ωB97M-V with measured sublimation enthalpies run on reaction Ir(cod)Cp(g) + 69/2 O3(g) → Ir(s) + 13 CO2(g) + 69/2 O2(g) + 17/2 H2O(g), cod: 1,5-cyclooctadiene (remark: this method missed its lab check) finished: reaction enthalpy at 298 K = -140.23 eV
ωB97M(2) with measured sublimation enthalpies and rev-vdW-DF2's formation energy of the solid run on formation of Mo5Si3(s) + 3 SiCl2(g) + 30 CO(g) + 9 H2(g) from 5 Mo(CO)6(g) + 6 SiH3Cl(g) (remark: the same calculation in ωB97M-V missed its lab check) finished: reaction enthalpy at 298 K = 15.97 eV
CCSD(T) with measured sublimation enthalpies and rev-vdW-DF2's formation energy of the solid run on the reaction Mo(CO)6(g) + 6 SiH2I2(g) → MoSi2(s) + 4 SiHI3(g) + 6 CO(g) + 4 H2(g) finished: reaction enthalpy at 298 K = 0.58 eV
ωB97M(2) with measured sublimation enthalpies run on reaction W((CH3)3CN)2(N(CH3)2)2(g) + 6 (CH3)3CNH2(g) → W(s) + 12 CH3CH2CH3(g) + 5 N2(g) (remark: the same calculation in ωB97M-V missed its lab check) finished: reaction enthalpy at 298 K = -3.31 eV
ωB97M-V with measured sublimation enthalpies and rev-vdW-DF2's formation energy of the solid run on the reaction Ni(tmeda)Cl2(g) + 3 SiH3N(CH3)2(g) → NiSi2(s) + tmeda(g) + 3 CH3NCH2(g) + SiCl2(g) + 6 H2(g), tmeda: tetramethylethylenediamine (remark: this method missed its lab check) finished: reaction enthalpy at 298 K = 3.94 eV
ωB97M(2) with measured sublimation enthalpies run on reaction Ru(EtCp)2(g) + 31/3 O3(g) → Ru(s) + 14 CO2(g) + 6 H2(g) + 3 H2O(g) (remark: the same calculation in ωB97M-V missed its lab check) finished: reaction enthalpy at 298 K = -83.21 eV
CCSD(T) with measured sublimation enthalpies and rev-vdW-DF2's formation energy of the solid run on the reaction 10 Ti(CH3)Cl3(g) + 2 SiHCl3(g) + 4 H2(g) → TiSi2(s) + 9 TiCl4(g) + 10 CH4(g) finished: reaction enthalpy at 298 K = -9.50 eV
CCSD(T) with measured sublimation enthalpies run on reaction Pt(CH2CHCH2)2(g) → Pt(s) + 2 CH2CCH2(g) + H2(g) finished: reaction enthalpy at 298 K = 1.61 eV
CCSD(T) with measured sublimation enthalpies and rev-vdW-DF2's formation energy of the solid run on the reaction 3 Ni(CO)4(g) + Al(CH3)3(g) → Ni3Al(s) + 12 CO(g) + 3 CH3(g) finished: reaction enthalpy at 298 K = 8.90 eV
CCSD(T) with measured sublimation enthalpies run on reaction Ni(tmeda)Cl2(g) + 1/2 CH3OH(g) → Ni(s) + tmeda(g) + 1/2 CO(g) + 2 HCl(g), tmeda: tetramethylethylenediamine finished: reaction enthalpy at 298 K = 1.96 eV
ωB97M(2) with measured sublimation enthalpies and rev-vdW-DF2's formation energy of the solid run on reaction 5 TiCl4(g) + 16 Si2Cl6(g) → Ti5Si3(s) + 29 SiCl4(g) (remark: the same calculation in ωB97M-V missed its lab check) finished: reaction enthalpy at 298 K = -4.08 eV
ωB97M(2) with measured sublimation enthalpies and rev-vdW-DF2's formation energy of the solid run on the reaction NiCp(NO)(g) + 2 SiH2I2(g) → NiSi(s) + CpH(g) + SiI4(g) + 1/2 H2(g) + 1/2 N2(g) + H2O(g) (remark: the same calculation in ωB97M-V missed its lab check) finished: reaction enthalpy at 298 K = -3.34 eV